Simulation summary

According to r²SCAN, WAlO4 (No. 65) (uniaxially strained by -3% along [001]) has a minimum optical phonon frequency ω_min at the Γ point (imaginary modes negative) of 152.8 cm^-1. At the GGA-PBEsol level, zinc-blende BeSe (No. 216) (at 20 gigapascals) shows a static dielectric constant κ of 7.3. According to HSE06, Ge3SeTe2 (No. 156) (under biaxial strain of +1.2% in the (0001) plane) has an atomic volume of 26.3 Å3/atom. At the r²SCAN level, Li2Pb (No. 63) shows a crystal density of 6.005 g/cm³, a mean nearest-neighbour distance of 2.946 Å, a lattice parameter a of 3.129 Å, a unit cell dimension b of 16.03 Å, a lattice parameter c of 4.875 Å and an average Li-site bond length (first coordination sphere) of 3.163 Å. At the PET-OMat-S (machine-learned potential) level, KPN2 (Fd-3m) shows a speed of sound (longitudinal, polycrystalline) of 9.853 km/s, a vt (polycrystal) of 5.692 km/s and a ΘD (elastic) of 798.5 K. At the TASK level, Y2LuAlO6 (No. 148) shows a CBM effective mass of 0.75 m_0. According to HISS, cubic BAs (F-43m) (+3% uniaxial strain along [001], other dimensions held) has a minimum optical phonon frequency ω_min at the Γ point (imaginary modes negative) of 719.6 cm^-1. According to PBEsol+DMFT, Mg2NbO3 (No. 12) has a largest screened d-shell local moment in the paramagnetic phase of 0.084 Bohr magnetons, a largest instantaneous d-shell magnetic moment of 1.534 Bohr magnetons and a quasiparticle mass enhancement factor m*/mb of 1.146. At the PET-OMAD-S (machine-learned potential) level, SrTiN2 (No. 166) shows an atomic volume of 12.5 Å3/atom. At the r²SCAN level, InGa3Al3N7 (R3m) shows a CBM effective mass of 0.27 m_0. According to r2SCAN+D3(BJ)-ATM, RbTlS (No. 160) (remark: without LO-TO splitting) has a highest-frequency Γ mode without LO–TO splitting of 213 cm^-1. According to HSE06, KHSe (I4mm) has a calculated energy gap of 3.42 eV. At the MACE-MPA-0 (machine-learned potential) level, SnHfO3 (R3m) (started as R3m) shows a ΔEf of -2.70 eV/atom. According to GGA-PBEsol, LaYMn2Ru2P4 (No. 21) has a ΔEf of -1.04 eV/atom. At the HSE06+D3(BJ) level, Hf3Se2Te4 (P-3m1) shows a calculated energy gap of 0.00 eV. At the optPBE-vdW level, HfZrSe3Te (P3m1) (+1% biaxial strain in the (0001) plane) shows an atomic volume of 28.2 Å3/atom. At the PET-OMat-S (machine-learned potential) level, Ga2Al2PSb3 (No. 8) shows a ΘD (elastic) of 289.5 K. At the MACE-MPA-0 (machine-learned potential) level, ordered Mg0.5Hg0.5O (No. 59) (remark: doubtful: the cell is unstable against strain in DFT) shows a bulk modulus B0 of 88 GPa. At the DD-RSH-CAM level, BeCdGeS3O (No. 1) (under biaxial strain of -1% in the (010) plane) shows a calculated minimum direct band gap of 3.725 eV. At the GGA-PBEsol level, Ca3MgPSbI2 (No. 6) (remark: doubtful) shows a mean electronic dielectric constant ε∞ of 6.936 and a long-wavelength index of refraction (isotropic average) of 2.634. At the HSE06 level, BaPtInSn2 (No. 44) shows a DOS near EF (about ±0.2 eV) of 0.342 states/eV per atom, a shear modulus (VRH average) of 26.42 GPa, a Hill Young's modulus EH of 69.65 GPa, a Poisson's ratio (Voigt–Reuss–Hill average) of 0.318, a speed of sound (longitudinal, polycrystalline) of 3.427 km/s and a vt (polycrystal) of 1.770 km/s. At the MACE-MPA-0 (machine-learned potential) level, V2SiO5 (No. 141) (uniaxially strained by -1.5% along [001]) shows an E_strain of 1.266 meV per atom and a uniaxial normal stress (compression negative) of -2.316 GPa. At the PET-OMat-S (machine-learned potential) level, CsCaInBr2Cl4 (C2) shows a ΔEf of -1.86 eV/atom. At the r²SCAN level, Pb3SnO6 (No. 148) shows an atomic volume of 14.4 Å3/atom.